First-principles data

## ordered Mg₀.₁₂₅Zn₀.₈₇₅Se (F4̄3m), electrons as charge carriers
PBEsol on HSE06 bands results
high-energy cut-off of the phonon spectrum: 39 meV

## LiCaSn (P6̄m2)
r2SCAN meta-GGA results
high-energy cut-off of the phonon spectrum: 45 meV

## ZrSi2-type HfSi₂
r2SCAN meta-GGA results
high-energy cut-off of the phonon spectrum: 57 meV

## La2Rh2In (P4/mbm)
r2SCAN meta-GGA results
high-energy cut-off of the phonon spectrum: 18 meV

## LiSmCu2P2 (P-3m1)
r2SCAN meta-GGA results
high-energy cut-off of the phonon spectrum: 48 meV

## Sr₂Pd₃Ag (R3̄m)
r2SCAN meta-GGA results
high-energy cut-off of the phonon spectrum: 25 meV

## LaCuSn (P6₃/mmc)
r2SCAN meta-GGA results
high-energy cut-off of the phonon spectrum: 24 meV

## Sc₃S₄ (C2/m)
r2SCAN meta-GGA results
high-energy cut-off of the phonon spectrum: 44 meV

## Mo2C (P-31m)
r2SCAN meta-GGA results
high-energy cut-off of the phonon spectrum: 85 meV

## HfAl₄C₄ (P3̄m1)
PBEsol with spin–orbit coupling results
high-energy cut-off of the phonon spectrum: 100 meV

## YRu₂Si₂ (I4/mmm)
r2SCAN meta-GGA results
high-energy cut-off of the phonon spectrum: 50 meV

## BaPt₂Ga₄ (Immm)
PBEsol with spin–orbit coupling results
high-energy cut-off of the phonon spectrum: 27 meV

## ThAu2 (P6/mmm)
PBEsol with spin–orbit coupling results
high-energy cut-off of the phonon spectrum: 19 meV

## Y₂MgCu₂ (P4/mbm)
r2SCAN meta-GGA results
high-energy cut-off of the phonon spectrum: 27 meV

## Zr₆RuSb₂ (P6̄2m)
r2SCAN meta-GGA results
high-energy cut-off of the phonon spectrum: 28 meV

## BaRu2P2 (I4/mmm)
r2SCAN meta-GGA results
high-energy cut-off of the phonon spectrum: 50 meV

## Ti₃Zn₃O (Fd3̄m)
r2SCAN meta-GGA results
high-energy cut-off of the phonon spectrum: 62 meV

## Mo3S4 (R-3)
r2SCAN meta-GGA results
high-energy cut-off of the phonon spectrum: 50 meV

## YRh₂Si (P6₃/mmc)
r2SCAN meta-GGA results
high-energy cut-off of the phonon spectrum: 54 meV

## MgTiRh (P4/nmm)
r2SCAN meta-GGA results
high-energy cut-off of the phonon spectrum: 40 meV

## Y₃MgRh₃Zn₂ (Amm2)
r2SCAN meta-GGA results
high-energy cut-off of the phonon spectrum: 34 meV

## Sc₄GeSe₃ (I4/mmm)
r2SCAN meta-GGA results
high-energy cut-off of the phonon spectrum: 32 meV

## MgTaRuRh (F-43m)
PBEsol with spin–orbit coupling results
high-energy cut-off of the phonon spectrum: 43 meV

## Ba₄Nb₁₄O₂₃ (Cmmm)
DFT (PBEsol) results
high-energy cut-off of the phonon spectrum: 87 meV

## TiPt₈ (I4/mmm)
PBEsol with spin–orbit coupling results
high-energy cut-off of the phonon spectrum: 30 meV

## ZrHg₃ (Pm3̄m)
r2SCAN meta-GGA results
high-energy cut-off of the phonon spectrum: 19 meV

## Nb₂Te (P4/nmm)
r2SCAN meta-GGA results
high-energy cut-off of the phonon spectrum: 30 meV

## YNi₂Cu₃ (P6/mmm)
r2SCAN meta-GGA results
high-energy cut-off of the phonon spectrum: 40 meV

## Sc₃PtGa₅ (P6̄2m)
PBEsol with spin–orbit coupling results
high-energy cut-off of the phonon spectrum: 32 meV

## monoclinic NbTe₂ (C2/m)
PBEsol with spin–orbit coupling results
high-energy cut-off of the phonon spectrum: 34 meV

## L21 Ru₂TiGa
r2SCAN meta-GGA results
high-energy cut-off of the phonon spectrum: 36 meV

## YbZn₂P₂ (P3̄m1)
PBEsol with spin–orbit coupling results
high-energy cut-off of the phonon spectrum: 41 meV